manganese aluminum (101) surface [I4₁/amd, tetragonal], 9.9 Å film
functional: GGA-PBEsol
net magnetic moment μ: 1.39 Bohr magnetons per atom

Co₂NiCu (100) surface [I4̄m2, tetragonal], 3.5 Å film
functional: GGA-PBEsol
net magnetic moment μ: 0.99 Bohr magnetons per atom

tetragonal Sr₂CoOsO₆ (100) surface, 11.0 Å film
functional: SOGGA
remark: doubtful
net magnetic moment μ: 0.05 Bohr magnetons per atom

Mn₂ZnC (101̄0) surface [P6₃/mmc, hexagonal], 9.7 Å film
functional: GGA-PBEsol
net magnetic moment μ: 0.93 Bohr magnetons per atom